Calculated properties

- GaN(10-10) surface passivated with one fluorine atom on every top-layer gallium and one hydrogen atom on every top-layer nitrogen, etch step *GaF + *NH + HF(g) + HF(g) → *GaF-F + *NH-H + HF(g) (HF splitting its H-F bond over GaF and NH, with a second HF as the proton's relay), 0.99 nm² cell: r²SCAN+rVV10 (remark: not checked against measurements) co-adsorption energy of both molecules before reaction (negative if bound) -1.25 eV, reaction energy (from the separated reactants to the separated products) 1.21 eV, reaction energy (from the separated reactants to the separated products, at the best site found) 0.71 eV, reaction energy (from the separated reactants to the adsorbed products, before desorption) 0.64 eV
- wurtzite OZn (#186), nitrogen interstitial defect, charge +1, 2 unpaired electrons, no free-carrier scattering, 1e20 defects/cm³, averaged over directions: HSE06 (partly with r²SCAN force constants) + T-matrix and Boltzmann transport (remark: the same calculation in r2SCAN missed its lab check on dopants that give free carriers; the defect's scattering is probably a little low; leaves out scattering by the defect's spin or reorientation; from a small supercell, whose images affect the defect strongly) lattice thermal conductivity at 300 K (with only the defect's force-constant change, as if it had no mass) 41.5 W/(m K)
- amorphous InGaZnO_x (In/Ga/Zn molar ratio 2/3/1), In atom (neighbours O at 2.10, 2.13, 2.16, 2.21, 2.23 and 2.36 Å; nearest metal Ga at 3.03 Å; 4.51 Å from the defect) at an O vacancy with one H 3.0 Å away (charge 0; as H on metal; the missing O was bonded to 2 Ga and 1 Zn; the metals nearest to the vacant site are Zn at 2.1 Å, In at 2.1 Å, In at 2.5 Å, Ga at 3.2 Å and Ga at 3.6 Å): r²SCAN (remark: a learned potential made the glass; this form is never the stable one in HSE06) net s spin on the atom (in its PAW sphere) 0.003 electrons, net p spin on the atom (in its PAW sphere) 0.001 electrons, net d spin on the atom (in its PAW sphere) 0.000 electrons
- unsupported w-AlN(10-10) film (P6_3mc, 6 cation layers), 3×2 cell, bare, doped with 1 Lu for Al per 92 Å² cell, dopants in the middle layers: one-shot HSE06 on r²SCAN+rVV10 orbitals and geometries (remark: not checked against measurements) solution energy (taking up rock-salt LuN and giving off wurtzite AlN) 1.705 eV per Lu
- monoclinic ZrO2 (P21/c), Cu on Zr's site, charge -1, atom: O with 1 Cu at 1.82 Å and 2 Zr at 2.06 to 2.19 Å, 1.8 Å from the defect: HSE06 ΔSCF on r²SCAN geometries (remark: such values missed their lab check; the ground state's spin is unsure) core-level O 1s binding-energy shift (relative to the same site in the perfect crystal) -0.10 eV, core-level O 1s binding-energy shift (relative to the mean over O's sites in the perfect crystal) -0.35 eV
- H2O* on Al/Ru-terminated RuAl(110): r²SCAN+rVV10//rev-vdW-DF2 (remark: the same calculation in rev-vdW-DF2 missed its lab check on binding energies; the slab's lower magnetic state isn't used) harmonic free energy of adsorption at 10 Pa (200 °C) 0.39 eV, harmonic free energy of adsorption at 10 Pa (300 °C) 0.60 eV, harmonic free energy of adsorption at 10 Pa (400 °C) 0.80 eV
- aqueous cleavage of the Ge-Si bond of Ge(OH)-Si at a corner of a ten-atom cage cut from silicon and capped with H, as on a (111) face, with Si elsewhere (a cluster model of SiGe) by OH⁻, 3 further explicit waters, etchant at 1 mol/L, associative path: B3LYP-D4/C-PCM (remark: this method missed its lab check; ωB97M-V's barriers for Ge and SiGe are far above those from measured etch rates) Gibbs energy rise at 25 °C (between the two points that set ωB97M-V's barrier) 99.0 kJ/mol
- zinc-blende AsGa (#216), gallium-site manganese, charge 0, spin 2, about C3v symmetry, nucleus: As with 4 Ga at 2.45 to 2.46 Å, 6.2 Å from the atom with the most spin, mean of 3 alike: DD-PBE0 on HSE06 geometries (remark: the isotropic part lacks core polarization) isotropic ⁷⁵As hyperfine coupling a 4.22 MHz, axial ⁷⁵As hyperfine coupling b (A∥ = a + 2b) -2.05 MHz
- Sb-site-doped InSb (F-43m) with 2.3×10²⁰ Si atoms per cm³ (1.56% of that sublattice), periodic array of neutral dopants, at the undoped r2SCAN+rVV10 lattice: r²SCAN (remark: not checked against measurements) mean linear lattice strain if the cell were freed -0.140 %, linear lattice strain per dopant density -6.19 Å³, calculated change in the band gap from the dopants' lattice strain alone 0.026 eV
- short-circuited TiN(111)/Pca2_1-HfO2(001)/TiN(111) heterostructure with each electrode terminated by its Ti plane, 8 cation planes thick, rock-salt TiN strained to fit the film, abrupt single-domain model, polarization counted from cubic fluorite, polarized from bottom to top, with one O moved from the film's outermost layer into the electrode at the top interface, one per 79 Å², neutral cell, planes counted from the interface that the polarization points away from: r²SCAN+rVV10 (remark: not checked against measurements; an electrode reconstructed; the defect may be spread over several sites) mean cation Bader charge in cation plane 7 2.64 e, mean cation Bader charge in cation plane 8 1.92 e
- O interstitial in amorphous Ga-Zn-O (Ga:Zn = 1:1), at a site where it rests at charge 0 as a peroxide ion, with O bonded to Zn at 1.96 Å, Zn at 2.07 Å, and O bonded to Zn at 2.03 Å, Zn at 2.16 Å, Zn at 2.19 Å, Zn at 2.42 Å: r²SCAN (remark: a learned potential made the glass; not checked against measurements, and a related check on crystals missed; a single hole may be bound too weakly; one site in one model; may include the glass's own relaxation; a lower form of another sort isn't counted) transition level below conduction band (0/-1) 1.32 eV, transition level below conduction band (-1/-2) 1.44 eV, transition level above valence band (0/-1) 0.22 eV, transition level above valence band (-1/-2) 0.09 eV
- a-SiCN:H (21 at.% H, Si46N32C26H28), one Xe atom, at one cell's bottleneck, in a ring of 11 Si, 4 C and 7 N atoms, centred 1.66 Å from the nearest atom of the undisturbed glass, closest contact Xe to H 2.37 Å: r²SCAN+rVV10 (remark: the glass is a bond-switching model; counted from a lower form of the glass) length of the hop over the barrier 5.2 Å, largest net move of an atom of the glass in the hop over the barrier 0.7 Å, barrier of that single hop from its shallower side (at coarser settings) 0.03 eV, barrier of that single hop from its deeper side (at coarser settings) 4.26 eV